Computed values

* reaction in water of the HF2⁻ anion with the silicon nitride model compound Si(NH2)3-NH2 to break the Si–N bond, 1 M etchant, no further explicit water, associative path: ωB97M-V/SMD//B3LYP-D4 (remark: this method missed its lab check; the change with temperature is unreliable; with so few waters the barrier may be far off; ωB97M-V's Si-N barriers are far below those from measured etch rates) overall free-energy barrier ΔG‡ (80 °C, largest climb from the reactants or any earlier minimum) 73.9 kJ/mol, log10(k_Eyring/s⁻¹) per bond at 80 °C with 1 mol/L etchant 1.9
* Si–H bond scission by F⁻(aq) in the silicon model cluster Si(SiH3)3–H, 1 M etchant, no further explicit water, associative path: ωB97M-V/SMD//B3LYP-D4 (remark: this method missed its lab check; the change with temperature is unreliable; rough, as its top isn't a saddle; with so few waters the barrier may be far off) overall free-energy barrier ΔG‡ (80 °C, largest climb from the reactants or any earlier minimum) 96.5 kJ/mol, log10(k_Eyring/s⁻¹) per bond at 80 °C with 1 mol/L etchant -1.4
* oxidative attack of H2O2 on the Ga–P bond of the Ga(OH)2(H2O)–PH2 cluster model of GaP in water, 2 additional explicit water molecules, 1 M etchant, stepwise oxidation: ωB97M-V/SMD//B3LYP-D4 (remark: this method missed its lab check; the change with temperature is unreliable; probably too high, as this functional overestimates saddles with a long O-O bond; the metal has fewer neighbors than in many solids, so may react far more easily than its film; the metal may hold too few waters; ωB97M-V's barriers on metals are below measured ones) overall free-energy barrier ΔG‡ (80 °C, largest climb from the reactants or any earlier minimum) 101.9 kJ/mol, log10(k_Eyring/s⁻¹) per bond at 80 °C with 1 mol/L etchant -2.2
* NH3-promoted hydrolytic scission of the Si–O bond of Si(OH)2-O in the cyclic cluster Si(OH)2O(SiH2O)2 modelling strained SiO2, in water, extra explicit waters: 3, etchant: 1 M, mechanism: associative: ωB97M-V/SMD//B3LYP-D4 (remark: this method missed its lab check; the change with temperature is unreliable) overall free-energy barrier ΔG‡ (80 °C, largest climb from the reactants or any earlier minimum) 62.2 kJ/mol, log10(k_Eyring/s⁻¹) per bond at 80 °C with 1 mol/L etchant 3.7
* the aqueous cleavage of the Zr-O bond of Zr(OH)3-OZr(OH)3 (a cluster model of ZrO2) by F⁻, no further explicit waters, etchant at 1 mol/L, a path on which the metal first binds the new group: ωB97M-V/SMD//B3LYP-D4 (remark: this method missed its lab check; the change with temperature is unreliable; the metal has fewer neighbors than in many solids, so may react far more easily than its film; the metal may hold too few waters; with so few waters the barrier may be far off; ωB97M-V's barriers on metals are below measured ones; forms with a further bridge, which can be much lower, were left out) overall free-energy barrier ΔG‡ (80 °C, largest climb from the reactants or any earlier minimum) 98.3 kJ/mol, log10(k_Eyring/s⁻¹) per bond at 80 °C with 1 mol/L etchant -1.7
* cleavage of the Zr–O bond by H3PO4 in water for the Zr(OH)3-OZr(OH)3 cluster model of ZrO2, pathway with the entering group first bound to the metal, at 1 M etchant with 2 more explicit waters: ωB97M-V/SMD//B3LYP-D4 (remark: this method missed its lab check; the change with temperature is unreliable; another path, with a much lower barrier, may be taken instead; the metal has fewer neighbors than in many solids, so may react far more easily than its film; the metal may hold too few waters; ωB97M-V's barriers on metals are below measured ones; forms with a further bridge, which can be much lower, were left out) overall free-energy barrier ΔG‡ (80 °C, largest climb from the reactants or any earlier minimum) 51.1 kJ/mol, log10(k_Eyring/s⁻¹) per bond at 80 °C with 1 mol/L etchant 5.3, overall free-energy barrier ΔG‡ (160 °C, largest climb from the reactants or any earlier minimum) 51.9 kJ/mol, log10(k_Eyring/s⁻¹) per bond at 160 °C with 1 mol/L etchant 6.7
* splitting of the silicon–oxygen bond in Si(OH)F2-OH by an F⁻ ion in water, extra explicit waters: 3, etchant: 1 M, mechanism: associative: ωB97M-V/SMD//B3LYP-D4 (remark: this method missed its lab check; the change with temperature is unreliable) overall free-energy barrier ΔG‡ (80 °C, largest climb from the reactants or any earlier minimum) 82.5 kJ/mol, log10(k_Eyring/s⁻¹) per bond at 80 °C with 1 mol/L etchant 0.7
* the aqueous cleavage of the Si-O bond of Si(OH)2F-OSi(OH)3 (a cluster model of SiO2) by H3PO4 with H3O⁺, 3 further explicit waters, etchant at 1 mol/L, its parts already together, associative path: ωB97M-V/SMD//B3LYP-D4 (remark: this method missed its lab check; the change with temperature is unreliable) overall free-energy barrier ΔG‡ (80 °C, largest climb from the reactants or any earlier minimum) 77.3 kJ/mol, lg(k/s⁻¹) per bond from Eyring theory at 80 °C and c(preassociated etchant) = 1 mol/L 1.4, overall free-energy barrier ΔG‡ (160 °C, largest climb from the reactants or any earlier minimum) 97.3 kJ/mol, lg(k/s⁻¹) per bond from Eyring theory at 160 °C and c(preassociated etchant) = 1 mol/L 1.2